| formula | symmetry | theory | remark | energy of mixing from MgAg2Cu and MgCd2Cu in the I4/mmm structure [meV/atom] |
|---|---|---|---|---|
| orthorhombic CuAgCdMg | No. 22 | vdW-DF | doubtful: it includes the strain energy of another functional's geometry | -18.23 |